1. MgO in Fm3̄m, #225, Sc(Mg)-F(O), charge +1, spin 1/2, about C2v symmetry, nucleus: O with 6 Mg at 2.08 to 2.15 Å, 3.63 Å from the atom with the most spin, mean of 4 alike: r2SCAN on HSE06 geometries ¹⁷O NQCC 0.40 MHz, atomic spin population (Voronoi partitioning) 0.002 electrons
2. OH-terminated α-cristobalite SiO₂(101) (4.9 single silanols/nm²), etch step (*O)SiF3 + HF(g) + HF(g) → *OH + HF(g) + SiF4(g) (HF breaking the last Si-O back bond, with a second HF as the proton's relay; once the site has reacted with 2 HF), lateral cell area of 1.63 nm²: r2SCAN+rVV10 (remark: this method missed its lab check on barriers; a higher saddle may lie on the way; the saddle covers only a later part of the step) E(TS) − E(adsorbed state) 1.24 eV, relative energy of the transition state, with the separated reactants as zero -0.12 eV
3. hydroxylated m-HfO₂(1̄11) with 2.3 terminal and 2.3 bridging OH groups per nm², band of the Hf-O stretch of OH bonded to two Hf (mixed with the bend of OH bonded to two Hf; antisymmetric Hf-O stretch of O bonded to four Hf; the higher in wavenumber of 2 such; one mode per cell) at the reacting site after the step O-HfCl3* + H2O → O-HfCl2(OH)* + HCl (earlier: HfCl4 binds at O-H and loses Cl as HCl), lateral cell size 1.3 nm²: rev-vdW-DF2 (remark: not checked against measurements; the product may have lower forms) infrared band strength per cell for out-of-plane polarisation 3.3 km/mol
4. α-Al2O3 in R-3c, Hf on Al's site next to Hf on Al's site, charge 0, spin 1, about Ci symmetry, nucleus: Hf with 6 O at 2.05 to 2.17 Å, part of the defect and with the most spin, mean of 2 alike: PBEsol on HSE06 geometries (remark: the ground state is unsure) atomic spin population (Voronoi partitioning) 0.667 electrons
5. amorphous oxide of Ga and Zn in the atomic ratio 1:1, O atom (bonded to 1 Ga and 2 Zn; 3.36 Å from the defect) at an O vacancy holding two H (charge 0; as two H on metals; the missing O was bonded to 2 Ga and 1 Zn; nearest metals Ga at 1.7 Å, Ga at 2.9 Å, Ga at 3.1 Å, Zn at 3.6 Å and Ga at 3.7 Å): r2SCAN (remark: not checked against measurements; a learned potential made the glass; includes a lasting rearrangement of the glass; with the core hole its sign may differ) initial-state O 1s binding energy relative to the average for oxygen in the defect-free film -0.46 eV, initial-state ΔBE(O 1s) vs. the same atom without the defect 0.15 eV
6. am-Ga₂O₃, Ga atom (bonded to 4 O at 1.80 to 1.85 Å) (the higher in coupling of 2 such), defect-free quenched configuration #6: HSE06 on r2SCAN geometries (remark: such values missed their lab check; a learned potential made the glass) ⁷¹Ga C_Q 13.2 MHz
7. Gd-doped monoclinic HfO₂ (P21/c) with Gd on 6.25% of cation sites and charge-compensating vacancies on 1.56% of O sites, coherent with the (001) plane of the polar phase at -3% biaxial strain, in its own most stable orientation, one SQS supercell (Hf₃₀Gd₂O₆₃): HSE06 on r2SCAN+rVV10 geometries (remark: not checked against measurements; 4f levels left out) HOMO energy relative to the polar Pca2_1 film, anion-aligned -0.10 eV, ΔE_CBM vs polar Pca21 film (anion alignment) 0.37 eV
8. BiSbTe₃ in P2/m, #10, Sr(Bi) defect, atomically ordered alloy: r2SCAN+rVV10 with HSE06 band edges (remark: this method missed its lab check) maximum stable charge state, q_max 0.00 e, lowest value of q among the stable charge states -1 e
9. ZnInGaO₄ in R3m, #160, As(O) defect, neutral defect with 1 unpaired electron on an ordered-model O site (1 Ga + 3 Zn neighbours), 1×10²⁰ defects per cm³, 300 K, relaxation-time approx.: r2SCAN + T-matrix and Boltzmann transport (remark: this method missed its lab check; leaves out scattering by the defect's spin or reorientation; the real, disordered material conducts heat much less well) phonon frequency at 50% cumulative lattice thermal conductivity 1.3 THz, phonon MFP at 50% thermal conductivity accumulation 130 nm
10. In-Ga-Zn oxide (amorphous, 1:3:6 metal atomic ratio), Ga atom (bonded to 5 O; to 4 O without the defect; 3.28 Å from the defect) at an O vacancy (charge 0; the missing O was bonded to 1 Ga and 3 Zn; nearest metals Zn at 1.7 Å, Zn at 1.7 Å, Zn at 1.9 Å, Ga at 2.1 Å and Ga at 3.3 Å): LAK on r2SCAN geometries (remark: such values missed their lab check; a learned potential made the glass) ⁷¹Ga C_Q -27.3 MHz
11. gas-phase dissociative ionization e⁻ + Co(CO)(NO)(PMe3) → Co(NO)(PMe3)⁺ + CO + 2 e⁻: ωB97M-V//ωB97X-D3(BJ) (remark: not checked against measurements; spin-contaminated; a ground state's spin is unsure) thermochemical reaction threshold ΔE(0 K) 7.17 eV
12. rs-AlN with 16.7 cation% Ga and 16.7 cation% Lu, zero stress, one Al₃₂Ga₈Lu₈N₄₈ special quasirandom structure (SQS): r2SCAN+rVV10 cell volume normalised by the number of cation sites 18.72 Å3
13. amorphous oxide of In and Zn in the atomic ratio 1:2, Zn atom (bonded to 4 O; 2.90 Å from the defect) at an O vacancy (charge +2; the missing O was bonded to 1 In and 3 Zn; nearest metals Zn at 1.9 Å, Zn at 2.3 Å, In at 2.3 Å, Zn at 2.6 Å and Zn at 2.9 Å): HSE06 on r2SCAN geometries (remark: such values missed their lab check; a learned potential made the glass) nuclear quadrupole coupling constant C_Q of ⁶⁷Zn 12.8 MHz
14. complex formed between Al(CH₃)₃ and HOSiH₂OSiH₂OH in the gas phase before they react to yield Al(OSiH₂OSiH₂OH)(CH₃)₂ and CH₄, singlet; path: direct proton transfer from the second OH; second reactant: a molecular model of a pair of neighbouring silanols; surface modeled: silica: ωB97X-D3(BJ) Al-C internuclear distance for the bond broken in going from reactants to products 1.99 Å, aluminum-carbon bond order from Mayer analysis for the bond that the reaction breaks 0.99, H-O internuclear distance for the bond broken in going from reactants to products 0.97 Å, separation of the aluminum and oxygen atoms between which the reaction forms a bond 2.02 Å, Al–O Mayer BO (bond made in the reaction) 0.42, separation of the hydrogen and carbon atoms between which the reaction forms a bond 2.29 Å
15. ZrSiO4 in I41/amd, Sb on Si's site, with the pure elements as reservoirs: rev-vdW-DF2 with HSE06 band edges (remark: not converged with the cell's size; not checked against measurements) defect formation energy E^f for a mid-gap Fermi level 7.49 eV, favored charge state for the Fermi level at the gap center 1 e
16. the first intermediate in the aqueous cleavage of the Si-Si bond of Si(NH2)3-SiH3 (a cluster model of silicon-rich nitride) by F⁻, 3 further explicit waters, etchant at 1 mol/L, associative path; at this point: adduct: B3LYP-D4/C-PCM Si–Si(leaving group) distance 2.371 Å, Si-F bond length (entering group) 1.821 Å, ∠(new ligand–central atom–leaving group) 84 degrees
17. zinc-blende GaAs in F-43m, Cu on Ga's site, net spin 1 μB at charge -1 and 0 μB at charge -2: DD-r2SCAN ΔQ (-1/-2) 1.76 amu^½ Å, maximum displacement of any atom between the q = -1 and q = -2 geometries 0.06 Å
18. β-Si3N4(0001) with 6.0 NH2 and 6.0 NH per nm², etch step (*N)2(*NH)Si(NH2) + HF(g) + H2O(g) → (*N)2(*NH)SiF + H2O(g) + NH3(g) (HF replacing NH2, with H2O as the proton's relay), 1.50 nm² cell: RPBE//r2SCAN+rVV10 (remark: r2SCAN+rVV10 missed its lab check on barriers; a lower path may exist) E(TS) − E(adsorbed state) 1.27 eV, relative energy of the transition state, with the separated reactants as zero 0.59 eV, reverse barrier from the adsorbed products 1.98 eV
19. combined attack of HF and H₃O⁺ on a Sc(OH)F(H₂O)-NHSc(OH)₂(H₂O) cluster representing ScN with Sc–N bond rupture in aqueous medium, microsolvated by 3 additional H2O, c(preassociated etchant) = 1 mol/L, entering ligand first adds to the metal center: PBE0-D3(BJ)/SMD//B3LYP-D4 (remark: this method missed its lab check; includes the metal's uptake of water; the metal may hold too few waters; forms with a further bridge, which can be much lower, were left out) reactant-complex free energy at 25 °C, referenced to the free reactants -147.1 kJ mol⁻¹, free energy of the Sc–F bond-forming transition state TS1 relative to the isolated reactants at 25 °C -118.6 kJ mol⁻¹, ΔG(separated reactants → intermediate) at 25 °C, with the bond still intact and a new ligand other than water on the metal -175.6 kJ mol⁻¹, Gibbs energy of the Sc–N cleavage/H-transfer transition state TS2 at 25 °C relative to the reactants at infinite separation -128.7 kJ mol⁻¹, G_rel of the product complex (25 °C, reference: infinitely separated reactants) -231.2 kJ mol⁻¹
20. W(110) with no preadsorbed species, band of the antisymmetric Mo-Cl stretch of Cl bonded to Mo and W (one mode per cell) at the reacting site before the step MoCl4* → MoCl3* + Cl* (earlier: MoCl5 dissociates at its bond to Cl), lateral cell size 1.1 nm²: rev-vdW-DF2 d_avg of the bonds involved in the stretching mode 2.439 Å
21. reaction H2O2* → 2 OH* on Rh(111) precovered with 1.9 (MeCp) per nm², simulation cell of 1.57 nm² in the surface plane: r2SCAN+rVV10//rev-vdW-DF2 (remark: the same calculation in rev-vdW-DF2 missed its lab check on clean surfaces' barriers; any barrier to entering the layer is left out; the slab's lower magnetic state isn't used) apparent activation barrier, referenced to the gas-phase reactant -0.73 eV
22. gas-phase dissociation W(CO)4(py) → W(CO)3(py) + CO, py: pyridine: ωB97M-V//ωB97X-D3(BJ) (remark: not checked against measurements) D_0 1.74 eV
23. amorphous Si₄₀O₇₀ cell representing SiOₓ at x = 1.75, reaction Si-Si + HCl → Si-Cl + H-Si of one molecule with one Si-Si bond, cleaving one typical 2.34 Å bond, attacked Si center with 3 O and 1 Si ligands, leaving Si with 3 O and 1 Si, angles to the bond at the leaving atom 102°, 115° and 120°: r2SCAN on r2SCAN+rVV10 geometries (remark: barely checked against measurements; the glass is a bond-switching model; other bonds change too; probably about 0.2 eV too low, to judge by coupled cluster on molecules; the highest of 2 saddles) saddle-point energy (isolated molecule + pristine glass taken as zero) 1.61 eV, activation energy relative to the molecule's lowest-energy state next to the bond 1.58 eV
24. Si vacancy with 2 N in place of 2 C beside it near the interface of nitrided SiO2 on the polar faces of 4H-SiC, 4H-SiC (0001) Si-face/SiO₂ after nitridation, interface 1, 3.2 Å into the 4H-SiC: HISS (remark: one site in one model; the same calculation in HSE06 missed its lab check) ε(-1/-2) − E_VBM, 4H-SiC 2.65 eV
25. c-Si, Coᵢ-C(Si), minimum-energy configuration at every charge state: HSE06 ΔE^f (q = 0, hydrostatic, ΔV/V0 = -1.5%) -223 meV, ΔE^f (q = 0, hydrostatic, ΔV/V0 = +1.5%) 216 meV, change in defect formation energy at -2% biaxial strain in the (001) plane, most favorable orientation, charge state 0 -519 meV, change in defect formation energy at +2% biaxial strain in the (001) plane, most favorable orientation, charge state 0 291 meV, ΔE_form (-1% strain, uniaxial stress ∥ [110], q = 0, most stable orientation) -138 meV, ΔE_form (+1% strain, uniaxial stress ∥ [110], q = 0, most stable orientation) 68 meV
26. amorphous In₃GaZn₂O₈ with an amorphous Al₂O₃ overlayer, O atom (bonded to 1 Zn at 1.95 Å and 2 In at 2.05 to 2.19 Å; 2.8 Å from the defect's centre; 6.5 Å into the amorphous In3GaZn2O8 from the other interface) at Al on In's site with added H (charge +1; 6.9 Å into the amorphous In3GaZn2O8 from the interface) in a stack: HSE06 ΔSCF (remark: atoms' shifts narrowly missed their lab check; one small model of the interface) O 1s CLS vs. mean BE inside defect-free a-In₃GaZn₂O₈ 0.18 eV
27. α-quartz GeO₂ in P3₁21, #152, K interstitial migration, path: the lowest for long-range travel along one line, charge +1: PBEsol (remark: not checked against measurements) migration energy 0.15 eV, activation volume for migration (positive when the barrier increases with pressure) 1.9 Å3, biaxial strain sensitivity of the activation energy for migration, (001) plane, tension positive -11 meV/%, smallest signed change in migration barrier per unit tensile strain over all orientations, uniaxial stress along [100] -72 meV/%, maximum strain derivative of the migration barrier over orientations, uniaxial stress along [100] (tensile strain positive) 30 meV/%
28. lone Zr adatom on bare anatase TiO₂(101): transition-state theory on HSE06//r2SCAN+rVV10 with r2SCAN+rVV10's prefactor (remark: the same calculation in r2SCAN+rVV10 missed its lab check on barriers; the adatom is metastable, as it's lower once it enters or rearranges the surface; the program warned about an electronic state) single-path hopping rate in the most favourable direction at 25 °C 1.5e-14 s⁻¹, single-path hopping rate in the most favourable direction at 100 °C 3.2e-09 s⁻¹, single-path hopping rate in the most favourable direction at 250 °C 0.0038 s⁻¹, single-path hopping rate in the most favourable direction at 400 °C 8.7 s⁻¹
29. CoSi in P2₁3, #198, I interstitial migration, kick-out geometry at rest (I replaces Si, which is ejected), at the highest saddle point of 3D diffusion, nearest neighbours 4 Co + 2 Si, Co and Si host atoms relaxed off their sites: r2SCAN q_Bader(I) -0.47 e, volume of the I atom's Bader basin 17.5 Å3
30. HfZrO₄ in Pc, #7, V(O)-W(Hf), polar orthorhombic phase, Hf and Zr in alternate (001) planes, charge +3, spin 1/2, on the O site with 2 Hf and 2 Zr at a mean 2.19 Å, about C1 symmetry, nucleus: O with 1 W at 1.95 Å, 2 Zr at 2.12 to 2.32 Å and 1 Hf at 2.64 Å, 1.95 Å from the atom with the most spin: r2SCAN on HSE06 geometries ¹⁷O NQCC 2.08 MHz, atomic spin population (Voronoi partitioning) 0.055 electrons
31. tetragonal WB: HSE06 (remark: not checked against measurements) AFS (sum of spin-up and spin-down) 28.7 Å⁻², Fermi velocity averaged over the Fermi surface 8.45 ×10⁵ m/s, N(EF) 0.236 states/(eV atom)
32. wurtzite GaN in P63mc, Fe on Ga's site next to interstitial H, net spin 5 μB at charge +1 and 4 μB at charge 0, in a metastable form at charge 0: HISS (remark: a lower electronic state was found; such barriers missed their lab check, and real ones can be far lower) nonradiative electron capture barrier in the Marcus approximation, charge state +1 before capture 0.68 eV, classical hole-capture energy barrier from the crossing of the configuration-coordinate curves, initial charge 0 0.42 eV, Marcus hole-capture barrier, q = 0 0.14 eV